Computed values

Q: What does DFT-LDA give for monoclinic ZrTiO4 (zirconium titanate) (P21, no. 4) ([010] axis strained uniaxially by +3%) (remark: doubtful)?
A: The hole conductivity effective mass (directional harmonic mean) is 1.292 m_e.

Q: What does GGA-PBE give for rhombohedral Al2GaSc4N7 (R3m, no. 160)?
A: The hole conductivity effective mass (directional harmonic mean) is 0.610 m_e.

Task: estimate the GGA-PBE result for tetragonal LiNaH2 (P4/mmm, no. 123) (biaxially strained by -2% in the (001) plane).
Answer: hole conductivity effective mass (directional harmonic mean) 0.653 m_e, energy relative to the unstrained structure 1.800 meV atom⁻¹ and direction-averaged in-plane stress σip (positive for tension) -1.435 GPa

Task: estimate the r²SCAN result for monoclinic SnGe2O6 (C2, no. 5) (biaxially strained by +2.4% in the (001) plane) (remark: doubtful).
Answer: hole conductivity effective mass (directional harmonic mean) 4.327 m_e

Task: estimate the r²SCAN+rVV10 result for cubic magnesium germanide.
Answer: hole conductivity effective mass (directional harmonic mean) 0.201 m_e
Measurements on Mg2Ge (Fm-3m) find a hole mass of 0.31 m_e (CaF2 type, two degenerate upper valence bands, single value).

Q: What does GGA-PBEsol give for rhombohedral SnCdMgGeO6 (R3, no. 146) ([1-100] axis strained uniaxially by +1%)?
A: The hole conductivity effective mass (directional harmonic mean) is 1.980 m_e, the energy relative to the unstrained structure is 0.834 meV atom⁻¹ and the uniaxial normal stress (compression negative) is 2.361 GPa.

Q: What does GGA-PBEsol give for ZnSiO3 (Imm2) (-1.2% biaxial strain in the (100) plane)?
A: The hole conductivity effective mass (directional harmonic mean) is 0.990 m_e, the energy relative to the unstrained structure is 4.138 meV atom⁻¹ and the direction-averaged in-plane stress σip (positive for tension) is -6.048 GPa.

Q: What does GGA-PBE give for GeZn3O4 (P3m1)?
A: The hole conductivity effective mass (directional harmonic mean) is 2.220 m_e.

Task: estimate the DFT-LDA result for tetragonal Zr2PbCaO6 (P4/mmm, no. 123) (remark: doubtful).
Answer: hole conductivity effective mass (directional harmonic mean) 1.792 m_e

Q: What does DFT-LDA give for tetragonal Sn3MgO4 (P4mm, no. 99)?
A: The hole conductivity effective mass (directional harmonic mean) is 1.165 m_e.

Q: What does r²SCAN give for tetragonal GeSiO4 (I-4, no. 82) (biaxially strained by -1.2% in the (110) plane) (remark: doubtful)?
A: The hole conductivity effective mass (directional harmonic mean) is 4.337 m_e.

Q: What does r²SCAN give for monoclinic Y2LiNaS4 (Cm, no. 8)?
A: The hole conductivity effective mass (directional harmonic mean) is 0.603 m_e.

Q: What does optB88-vdW give for monoclinic Sn3SiO8 (C2/m, no. 12)?
A: The hole conductivity effective mass (directional harmonic mean) is 1.522 m_e.

Q: What does r²SCAN give for cubic Al4AsP3 (P-43m, no. 215)?
A: The hole conductivity effective mass (directional harmonic mean) is 0.331 m_e.

Task: estimate the GGA-PBE result for monoclinic HfSc6MgO12 (C2, no. 5) (biaxially strained by -1% in the (001) plane) (remark: doubtful).
Answer: hole conductivity effective mass (directional harmonic mean) 2.977 m_e

Q: What does r²SCAN give for monoclinic In3Sc4N7 (C2/m, no. 12) (remark: doubtful)?
A: The hole conductivity effective mass (directional harmonic mean) is 0.696 m_e.

Q: What does DFT-LDA give for Zn2STe (P-4m2)?
A: The hole conductivity effective mass (directional harmonic mean) is 0.193 m_e.

Task: estimate the DFT-LDA result for orthorhombic AgNa4Cl5 (Immm, no. 71) (remark: doubtful).
Answer: hole conductivity effective mass (directional harmonic mean) 1.537 m_e

Task: estimate the GGA-PBE result for tetragonal Sn2LaKO6 (P4/mmm, no. 123) (biaxially strained by +2% in the (110) plane) (remark: doubtful).
Answer: hole conductivity effective mass (directional harmonic mean) 2.046 m_e

Q: What does MS2 give for rhombohedral ZnSiN2 (zinc silicon nitride) (R3m, no. 160) (under 5 GPa pressure)?
A: The hole conductivity effective mass (directional harmonic mean) is 0.628 m_e.

Task: estimate the DFT-LDA result for rhombohedral Be3CaO8 (R-3, no. 148).
Answer: hole conductivity effective mass (directional harmonic mean) 1.412 m_e

Task: estimate the RPBE result for tetragonal K2ClBr (P4/mmm, no. 123) (under 4.5 GPa pressure).
Answer: hole conductivity effective mass (directional harmonic mean) 1.341 m_e

Q: What does TPSS give for rhombohedral GaSc2YN4 (R-3m, no. 166)?
A: The hole conductivity effective mass (directional harmonic mean) is 0.575 m_e.

Task: estimate the r²SCAN+rVV10 result for PbCdSe2 (Cm) (on the lattice of PbCdS2).
Answer: hole conductivity effective mass (directional harmonic mean) 0.673 m_e

Task: estimate the GLLB-SC result for monoclinic SrC2N2S2 (C2/c, no. 15) (remark: doubtful).
Answer: hole conductivity effective mass (directional harmonic mean) 1.733 m_e

Q: What does GGA-PBE give for Sr2HfTiO6 (P4/mmm) (at 4 GPa) (remark: doubtful)?
A: The hole conductivity effective mass (directional harmonic mean) is 1.200 m_e.

Q: What does GGA-PBEsol give for orthorhombic AlCsSeTe (Fmmm, no. 69)?
A: The hole conductivity effective mass (directional harmonic mean) is 0.480 m_e.

Q: What does BLYP give for cubic CdLiF3 (Pm-3m, no. 221) (remark: doubtful)?
A: The hole conductivity effective mass (directional harmonic mean) is 1.082 m_e.

Task: estimate the GLLB-SC result for NaBr (Cmcm).
Answer: hole conductivity effective mass (directional harmonic mean) 1.516 m_e

Q: What does PBE+D3(BJ) give for orthorhombic NbLaN2Br2 (Pmm2, no. 25) (remark: doubtful)?
A: The hole conductivity effective mass (directional harmonic mean) is 0.934 m_e.

Task: estimate the GGA-PBEsol result for a 2D sheet of InS (indium monosulfide) (uniaxially strained in-plane by +1.6%, normal to a shortest lattice vector) (remark: doubtful).
Answer: hole conductivity effective mass (directional harmonic mean) 3.715 m_e

Task: estimate the mBJ result for anhydrite (calcium sulfate) ([100] axis strained uniaxially by -1.6%) (remark: doubtful).
Answer: hole conductivity effective mass (directional harmonic mean) 4.481 m_e